Simulation summary

1. perovskite SrTiO3 with 1 Hf for Ti in 4 formula units, stress-free, space group P1, pseudocubic axes a ≤ b ≤ c, single domain at 0 K and fixed strain: DFT (PBEsol) (remark: the same calculation in r2SCAN+rVV10 missed its lab check; functionals disagree over twofold along one direction; the cell is polar, so this may be a frozen ferroelectric's response; omits the quantum motion that keeps real SrTiO3 non-polar) Tr(ε_static)/3 97.3, static dielectric constant ε_0 in the a direction 120, b-axis static dielectric constant 119, static relative permittivity along the c axis 52.7
2. HfO2:Y,Ta (6.25 and 6.25 cat%, respectively) in the monoclinic P21/c phase, fully relaxed, single Hf28Y2Ta2O64 SQS: r2SCAN meta-GGA mean static dielectric constant at fixed strain 18.3, ε_min^S (static, smallest principal value) 14.9, intermediate principal clamped static permittivity ε^S 19.1, maximum principal value of the clamped static dielectric tensor (constant strain) 20.8